Lu2Ge2O5 (space group #164); DFT (LDA); onset of strong absorption (10 per μm) 2.241 eV; reflectance at 589 nm 25.31 %; refractive index at 589 nm 2.969; extinction coefficient at 589 nm 0.386; refractive index at 193 nm 2.063; extinction coefficient at 193 nm 1.496